First-principles data

At the G0W0@r2SCAN (with r2SCAN's spin-orbit coupling added) level, Mg3Nb6O11 in P-3m1, #164 (gap: G0W0, wavelength: 589, thickness: 500) shows a calculated energy gap including spin-orbit interaction of 1.17 eV and a calculated offset of the smallest direct gap above the band gap in the presence of spin-orbit interaction of 0.48 eV.

At the rev-vdW-DF2 level, Po(NS)(NS2)7(AsF6)8 in Cm shows a ρ_calc of 2.96 g/cc and a ΔE vs. competing phases of 106 meV atom⁻¹.

At the r2SCAN level, orthorhombic KSCN shows a r2SCAN high-frequency relative permittivity of 2.83.

According to r2SCAN+rVV10, V2AlN in P63/mmc, #194 (NSP calculation) has a heat of formation of -0.92 eV per atom.

At the HSE06 level, alpha-Bi2Mo3O12 shows a heat of formation of -1.72 eV per atom.

At the r2SCAN+rVV10 level, Sr2CdIn3 in Cm shows a cell volume per atom of 28.9 Å3/atom.

At the r2SCAN level, Lu5Pt3 in P63/mcm, #193 shows a ρ_calc of 13.74 g/cc, a ΔE vs. competing phases of 29 meV atom⁻¹, a cohesive energy Ec of 5.94 eV per atom and a density of states at the Fermi energy of 0.77 per eV per atom.

At the an independent-particle absorption spectrum (r2SCAN, shifted to HSE06's gap) level, ordered Mg0.5Cd0.5Se in P-4m2, #115 (gap: HSE06, wavelength: 589, thickness: 500) shows a calculated absorption onset offset E_onset − Eg of 0.04 eV, a real part of the complex refractive index at 589 nm of 2.42 and an optical anisotropy Δn (589 nm) of 0.008.

At the r2SCAN level, PrThCo4 in Pmmm shows a ρ_calc of 8.88 g/cc, a ΔE vs. competing phases of 34 meV atom⁻¹ and a density of states at the Fermi energy of 0.66 per eV per atom.

At the r2SCAN+rVV10 level, the (001) surface of Pb24O23S in Amm2 shows a surface energy per unit area of 0.18 J m⁻².

According to r2SCANh, Ag8Hf3Sn(PO4)8 in P-1, #2 has a cell volume per atom of 14.0 Å3/atom.

At the the study of doping limits (r2SCAN, against HSE06's band edges) level, CaNbO4 in P-1, #2 shows a VBM-referenced Fermi energy at the hole-doping limit of 0.89 eV.

At the r2SCAN level, an interstitial B atom (B_i) in ordered Hf0.2Zr0.8N in I4/m, #87 (remark: with one N atom pushed out of its site) shows an E_bind (single B interstitial) of -3.30 eV and a ΔV_rel(B_i) of 13.5 Å3.

According to r2SCAN+rVV10, RbInSb in C2/m, #12 has a cell volume per atom of 34.9 Å3/atom.

According to r2SCAN+U, AcVO4 in P21/c, #14 has a ρ_calc of 6.34 g/cc and a ΔE vs. competing phases of -266 meV atom⁻¹.

At the r2SCAN+rVV10 level, a neutral vacant Te site (Va_Te) in AgHg2InTe4 in I-42m, #121 (under tellurium-rich conditions) shows a formation enthalpy of 1.74 eV.